Simulation summary

LDA predicts that MoPd2NiGe2 in P-4m2 (remark: doubtful: it includes the strain energy of another functional's geometry) has a formation energy of -0.17 eV per atom.